We ran LAK on tetragonal yttrium platinum silicide (YPt2Si2) (I4/mmm, no. 139) (remark: not checked against measurements; the lattice has imaginary phonons at 295 K in one or more functionals) and found that its Fermi surface area summed over both spins is 27.2 Å⁻², its mean Fermi velocity is 6.22 ×10⁵ m/s and its density of states at the Fermi level is 0.531 states/(eV atom).

When Ta_Hf paired with an adjacent V_S in unsupported monolayer 1T-HfS2 is calculated with rev-vdW-DF2 (remark: depends on the cell's size; a carrier spreads over the cell; such values missed their lab check), the transition level above valence band (0/-1) is 1.35 eV, the transition level below conduction band (0/-1) is -0.13 eV and the transition level relative to the vacuum level (0/-1) is -5.17 eV.

We ran harmonic transition-state theory on optB88-vdW//rev-vdW-DF2 on the reaction Ir(cod)(Cp)* → Ir(cyclo[CCHCHCHCH])(cod)* + H* on Ir(111) precovered with 1.2 (Cp) per nm² (1.61 nm² cell, cod: 1,5-cyclooctadiene) (remark: the same calculation in rev-vdW-DF2 missed its lab check on clean surfaces' barriers; may be too fast, as any rise to the separated fragments isn't counted) and found that its log10 of the forward rate constant in s⁻¹ (200 °C) is 10.1, its log10 of the forward rate constant in s⁻¹ (300 °C) is 10.5 and its log10 of the forward rate constant in s⁻¹ (400 °C) is 10.8.

When the band of the bend of OH bonded to Si (mixed with the motion of the slab's own bonds; one mode per cell) at the reacting site after the step O-SiMe3* + SiH2Cl2 → O-SiH2Cl* + SiMe3Cl (earlier: SiMe3(NMe2) binds at O-H and loses NMe2 as HNMe2) on α-cristobalite SiO2(101) with a single-silanol density of 4.9 nm⁻² (cell covering 1.6 square nanometres) is calculated with PBEsol (remark: not checked against measurements; the product may have lower forms; less sure, as it couples to atoms that were held), the infrared intensity (per cell, field normal to the surface) is 37 km/mol.

When the reaction BH* → B* + H* (decomposition of an adsorbed fragment; the group's H moves to a surface Si atom that is two bonds from its site) bridging the two atoms of one dimer (Si and Si) on otherwise clean Si0.5Ge0.5(001)-(2×1) coherently strained to Si (−2.0% strain) (cell cross-section 2.36 nm² parallel to the surface) is calculated with transition-state theory on rev-vdW-DF2//r²SCAN+rVV10 (remark: r2SCAN+rVV10 missed its lab check on barriers; may be too high, as neighbouring dimers tilt alike at a saddle; one random arrangement of the alloy), the log10 of the rate constant of crossing the barrier in s⁻¹ (400 °C) is 2.9, the log10 of the rate constant of crossing the barrier in s⁻¹ (600 °C) is 5.3, the log10 of the rate constant of crossing the barrier in s⁻¹ (800 °C) is 6.7 and the log10 of the rate constant of crossing the barrier in s⁻¹ (1000 °C) is 7.8.

When a rearranged form of hydroxylated hexagonal La2O3(0001), with OH, after adsorbing 5.0 HCl per nm² (1.20 nm² cell) is calculated with r²SCAN+rVV10 (remark: a rebuilt layer, which a real surface needn't reach), the mean Bader charge (added Cl bonded to 3 La) is -0.78 e and the mean Cl-La bond length (added Cl bonded to 3 La) is 3.045 Å.

We ran binary-encounter-Bethe (BEB) theory on G0W0 levels//ωB97X-D3(BJ) on gaseous Te(OEt)2 (name: diethoxotellurium) (remark: not checked against measurements) and found that its total electron-impact ionization cross section at 10 eV is 0.568 Å², its total electron-impact ionization cross section at 12 eV is 1.43 Å², its total electron-impact ionization cross section at 15 eV is 3.53 Å², its total electron-impact ionization cross section at 20 eV is 7.95 Å², its total electron-impact ionization cross section at 30 eV is 14.3 Å² and its total electron-impact ionization cross section at 50 eV is 19.5 Å².

We ran ωB97M-V/SMD//B3LYP-D4 on the aqueous cleavage of the Ti-N bond of Ti(OOH)(OH)2-NHTi(OH)3 (a cluster model of titanium nitride in peroxide) by HCl (3 additional explicit water molecules, 1 M preassociated etchant, incoming ligand binds to the metal first) (remark: this method missed its lab check; rough, as its top isn't a saddle; the metal has fewer neighbors than in many solids, so may react far more easily than its film; the metal may hold too few waters; ωB97M-V's barriers on metals are below measured ones; forms with a further bridge, which can be much lower, were left out) and found that its gas-phase electronic part of the Gibbs energy barrier at 25 °C is 84.7 kJ/mol, its continuum solvation part of the Gibbs energy barrier at 25 °C is -14.4 kJ/mol, its zero-point part of the Gibbs energy barrier at 25 °C is -7.1 kJ/mol, its thermal enthalpy part of the Gibbs energy barrier at 25 °C is 2.2 kJ/mol and its entropic (-TΔS) part of the Gibbs energy barrier at 25 °C is -4.5 kJ/mol.

We ran RPBE//rev-vdW-DF2 on SiHCl3* dissociation to SiCl3* + H* over Si-precovered, Si-terminated NiSi2(111) (15.6 adatoms/nm²) (1.15 nm² of surface per periodic cell) (remark: the reactant is unbound in this method, so this means little) and found that its activation barrier from the adsorbed reactant is 0.96 eV.

When [Bi(C10H12N2O8)(H2O)2]⁻(aq) (dodecahedral, singlet, ligand bound by 2 amine N and 4 carboxyl O; ligand, in any protonation state: ethylenediaminetetraacetate) is calculated with B3LYP-D4/C-PCM with 12 explicit outer waters, the mean bond length from Bi to the ligand's carboxyl O is 2.434 Å, the mean bond length from Bi to the ligand's amine N is 2.598 Å, the mean bond length from Bi to water is 2.700 Å, the number of hydrogen bonds donated to the outer waters is 4 and the number of hydrogen bonds accepted from the outer waters is 10.

When a Ta-vacancy complex (Ta_{Nb}–V_{Nb}) in cubic Nb (Im-3m, no. 229) (at the energy minimum of the migration path) is calculated with PBEsol (remark: this method missed its lab check), the relaxation volume is -7.5 Å³.

We ran rev-vdW-DF2 on an additional adsorbed H atom on PtSi(011) (setting b < a < c) with Si termination and a precoverage of 2.5 H per nm² (1.58 nm² of surface per periodic cell) and found that its shortest bond from adsorbate H to surface Si is 1.49 Å.

We ran HISS on the S–C complex (S_{C}–C_{i}) in 4H-SiC (h configuration on the C sublattice, M(q = +1) = 1 μ_B, M(q = 0) = 0 μ_B, with the q = +1 state metastable) (remark: it has rearranged away from the named sites; this method missed its lab check) and found that its transition level above valence band (+1/0) is 1.27 eV and its transition level below conduction band (+1/0) is 2.42 eV.

When NiCl2 adsorbed on Ni/Si-terminated NiSi(111) precovered with 5.2 I per nm² (1.16 nm² cell) is calculated with rev-vdW-DF2 (remark: this method missed its lab check on clean surfaces; the layer rearranges into a higher form than its reference, and a lower one may exist; it may split as it lands), the adsorption energy (negative if bound) is -2.92 eV and the change in adsorption energy from the clean surface (positive if weaker) is 1.22 eV.

When an O atom (bonded to 4 Zn at 1.93 to 2.10 Å) in amorphous phase of In-Ga-Zn-O with 1:1:4 cation stoichiometry (quenched sample no. 5, free of defects) is calculated with LAK on r²SCAN geometries (remark: such values missed their lab check; a learned potential made the glass), the quadrupole coupling C_Q of ¹⁷O is 2.42 MHz.

We ran LAK on r²SCAN geometries on an O atom (bonded to 3 In and 1 Ga at 1.94 to 2.31 Å) in amorphous In-Ga-Zn oxide (In:Ga:Zn = 3:2:1) (defect-free, quenched sample 4) (remark: such values missed their lab check; a learned potential made the glass; the sign means little, as η is near 1) and found that its quadrupole coupling C_Q of ¹⁷O is -1.45 MHz.

We ran optB88-vdW//rev-vdW-DF2 on atomic H adsorbed on Co/Si-terminated CoSi(100) precovered with 15.4 H per nm² (1.56 nm² cell) (remark: the same calculation in rev-vdW-DF2 missed its lab check on clean surfaces) and found that its formation energy (against H2(g)) is 0.01 eV.

We ran r²SCAN on the C–C complex (C_{Si}–C_{Si}) in beta-Si3N4 (total magnetic moment 0 μB for q = 0 and 1 μB for q = -1, metastable configuration at q = -1) (remark: one charge is never the lowest (negative U); the pair isn't bound at some charges; such energies were too low in their lab check) and found that its vertical emission energy if radiative (electron capture at charge 0) is 1.10 eV, its vertical photoionization energy (electron release from charge -1) is 2.96 eV, its vertical emission energy if radiative (hole capture at charge -1) is 2.02 eV and its vertical photoionization energy (hole release from charge 0) is 3.89 eV.

We ran r²SCAN ΔSCF on r²SCAN+rVV10 geometries on an O atom (in CHO2; bonded to C; accepting 2 H bonds from O) of reacted HCOOH (split into CHO2 (on Hf) and H (on O)) on hydroxylated (001) surface of monoclinic HfO2 with 7.6 bridging OH groups per nm² (at a coverage of 0.95/nm²) (remark: its lab check passed, but had no case like this; other products may be lower) and found that its core-level O 1s binding energy (from the vacuum level of the adsorbate-free surface, calibrated to one measured line) is 536.97 eV, its core-level O 1s binding-energy shift (relative to the substrate's own line) is 1.67 eV, its initial-state part of the O 1s shift (relative to the substrate's own line) is 0.32 eV and its final-state (screening) part of the O 1s shift (relative to the substrate's own line) is 1.35 eV.

We ran r²SCAN molecular dynamics on one impact of a neutral 15 eV Ar atom on bare TiN(100) (incident along the normal, aimed at a point 0.1 Å from the middle of the widest gap between the top atoms, on a line that passes 1.40 Å from N at the top and 1.58 Å from N at the top, slab at 0 K, depths below the host's highest atom, negative above it) (remark: one trajectory, not a mean) and found that its gain in potential energy (at 66.1 fs) is 9.79 eV, its gain in potential energy (at 85.8 fs) is 8.49 eV, its gain in potential energy (at 102.6 fs) is 4.70 eV, its gain in potential energy (at 116.6 fs) is 5.23 eV, its gain in potential energy (at 130.7 fs) is 4.12 eV and its gain in potential energy (at 144.7 fs) is 4.29 eV.

We ran LAK ΔSCF on r²SCAN geometries on an O atom (bonded to 1 Hf at 1.97 Å and 2 Mo at 1.98 to 2.08 Å; 3.0 Å from the defect's centre; 1.3 Å outside the electrode's outer plane) at interstitial O (3.8 Å into the monoclinic HfO2(010) from the electrode's outer plane) in a stack of monoclinic-phase HfO2(010) capacitor with Mo(110) electrodes and 5.6 excess O atoms per nm² (remark: atoms' shifts narrowly missed their lab check; one small model of the interface; includes a wider rearrangement of the stack; atoms move off their sites; the shift's zero is unsure by a few tenths of an eV) and found that its core-level O 1s binding-energy shift (relative to the mean line 3 to 5.5 Å from the metal in the monoclinic HfO2(010) without the defect) is -0.69 eV.

When a Se-site vacancy (V_{Se}) in zinc-blende ZnSe (spin-polarized, total moment 0 μB at charge state +2 and 1 μB at charge state +1) is calculated with r²SCAN (remark: one charge is never the lowest (negative U)), the mass-weighted displacement ΔQ between the charge states (+2/+1) is 8.21 amu^½ Å and the largest displacement of an atom between the charge states (+2/+1) is 0.83 Å.

We ran LAK on r²SCAN geometries on an O atom (bonded to 1 In and 2 Ga; 2.85 Å from the defect) at an O vacancy (charge 0; the missing O was bonded to 3 In and 1 Ga; nearest metals Ga at 1.6 Å, In at 2.1 Å, In at 2.3 Å, In at 2.6 Å and In at 3.2 Å) in amorphous InGaO_x (In/Ga = 1/1) (remark: such values missed their lab check; a learned potential made the glass) and found that its quadrupole coupling C_Q of ¹⁷O is 4.36 MHz.

We ran r²SCAN ΔSCF on r²SCAN+rVV10 geometries on an N atom (bonded to N) of intact adsorbed N2 on adsorbate-free Co(0001) (at a coverage of 1.19/nm²) (remark: not checked against measurements) and found that its core-level N 1s binding-energy shift (relative to N bonded to N in gaseous N2, after adding the adsorbate-free surface's work function) is -6.05 eV, its initial-state part of the N 1s shift (relative to N bonded to N in gaseous N2, after adding the adsorbate-free surface's work function) is 0.01 eV and its final-state (screening) part of the N 1s shift (relative to N bonded to N in gaseous N2, after adding the adsorbate-free surface's work function) is -6.06 eV.

When the band of the Si-Cl stretch of Cl bonded to Si (one mode per cell) at the reacting site before the step Cl* + H* → HCl(g) (at the two atoms of one dimer (Si-Cl and C-H)) on otherwise clean Si(001)-(2×1) surface (cell covering 2.4 square nanometres) is calculated with r²SCAN+rVV10, the mean length of the stretching bonds is 2.072 Å, the Cartesian force constant between the bond's two atoms (along the bond) is 13.5 eV/Å² and the share of the named motion in the band is 72 %.

When antisite disorder in Zr2Si (I4/mcm) (long-range order parameter 0.74, where 1 is ordered and 0 random, atoms at rest, averaged over directions) is calculated with LDA + Kubo-Greenwood on PBEsol geometries (remark: not checked against measurements), the residual resistivity is 175 μΩ cm.

We ran TASK on r²SCAN+rVV10 geometries on a shorted capacitor of wurtzite Al0.67Sc0.33N (0001) between W(110) electrodes (8 cation planes thick, ordered alloy with zigzag chains of the rarer cation, bcc W strained to fit the film, abrupt single-domain model, with 1/3 N removed for each outermost cation at its top interface, polarized away from the top interface) (remark: not checked against measurements) and found that its out-of-plane electric field in the film (negative if it opposes the polarization) is 3.4 MV/cm.

We ran ωB97M-V/SMD//B3LYP-D4 on HF2⁻-induced splitting of Sn(OH)3-OSn(OH)3 (SnO2 model cluster) at its Sn–O bond under aqueous conditions (microsolvated by 6 extra waters, 1 mol/L etchant, metal binds the entering ligand first) (remark: this method missed its lab check; includes the metal's uptake of water; the metal may hold too few waters; forms with a further bridge, which can be much lower, were left out) and found that its Gibbs energy of the reactant complex relative to the separated reactants (25 °C) is -120.5 kJ/mol, its Gibbs energy of the first transition state relative to the separated reactants (Sn-F forms and H transfer, 25 °C) is -72.1 kJ/mol, its Gibbs energy of the first intermediate relative to the separated reactants (with the bond whole and a new group other than water on the metal, 25 °C) is -137.4 kJ/mol, its Gibbs energy of the second transition state relative to the separated reactants (Sn-F forms, 25 °C) is -96.1 kJ/mol, its Gibbs energy of the second intermediate relative to the separated reactants (with the bond whole and a new group other than water on the metal, 25 °C) is -164.4 kJ/mol and its Gibbs energy of the third transition state relative to the separated reactants (H transfer, 25 °C) is -104.3 kJ/mol.

We ran r²SCAN+rVV10 on Au_5 on ML 1T-PtSe2 (minimum-energy surface-parallel geometry) (remark: the flat form isn't level) and found that its shortest Au-Au distance within the cluster is 2.65 Å, its shortest distance to a surface Se atom is 2.48 Å, its net Bader charge on the cluster is -0.13 e, its net Hirshfeld spin moment on the cluster is 0.0 μB and its adhesion energy against the free cluster frozen in this shape (positive if bound) is 3.42 eV.

We ran r²SCAN on an O dangling bond (backed by one Ge) with added H near the interface of GeO2 on Ge(111) (a-GeO2 side of interface 2, d = 5.3 Å) (remark: one site in one model; a lower structure may be missing; not checked against measurements) and found that its binding energy (positive if bound) relative to a free H atom (Fermi level at the VBM of Ge) is 4.46 eV, its binding energy (positive if bound) relative to a free H atom (Fermi level at mid-gap of Ge) is 4.32 eV and its binding energy (positive if bound) relative to a free H atom (Fermi level at the CBM of Ge) is 4.19 eV.

When the recoil ejection of S from the surface of initially bare Mo(100), then modified (added S: 5.1 per nm²) (kick along the outward normal to the S atom, which has 5 S-Mo bonds to the surface and is outermost, 0.79 nm² cell at 0 K, one trajectory after a recoil of 7.471 eV) is calculated with r²SCAN molecular dynamics, the kinetic energy of the S along the normal (at 8.13 fs) is 6.73 eV, the kinetic energy of the S along the normal (at 17.01 fs) is 5.29 eV, the kinetic energy of the S along the normal (at 25.47 fs) is 3.85 eV, the kinetic energy of the S along the normal (at 37.99 fs) is 2.21 eV, the kinetic energy of the S along the normal (at 54.43 fs) is 1.37 eV and the kinetic energy of the S along the normal (at 71.41 fs) is 0.93 eV.

When the surface reaction SiH2I2_ad → SiHI2_ad + H_ad on Si-terminated CoSi2(111) in the presence of 5.4 coadsorbed Co per nm² (1.12 nm² of surface per periodic cell) is calculated with harmonic transition-state theory on r²SCAN+rVV10//rev-vdW-DF2 (remark: the same calculation in rev-vdW-DF2 missed its lab check on clean surfaces' barriers; may include the slab's own magnetism; no saddle was found on the path), the log10 of the backward rate constant in s⁻¹ (300 °C, per site at unit coverages) is 6.8 and the log10 of the reaction probability per collision from the gas (300 °C) is 0.0.